First-principles data

formula  method  hafnium-carbon distance in the activated complex (bond being broken) [Å]  transition-state imaginary-mode wavenumber with immobile slab atoms, sign dropped [cm⁻¹]  Bader charge on the adsorbate in the transition state (net) [e]  ZPE difference between transition state and initial state [eV]
reaction HfH(cyclo[CCHCHCHCH])Cp(NH)Cl* → HfH(cyclo[CCHCHCHCH])(NH)Cl* + (Cp)* on Hf/N-terminated HfN(100)  rev-vdW-DF2  2.80  54  -2.14  -0.10